IrSn₈Zn₃ (Pm-3m) was studied in vdW-DF3-opt1, where its ΔHf equals 0.01 eV/atom.

Cd₃Te₅Zn₂ (I-4m2) was studied in PET-OMat-S (machine-learned potential), where its average volume per atom equals 33.5 A^3/atom.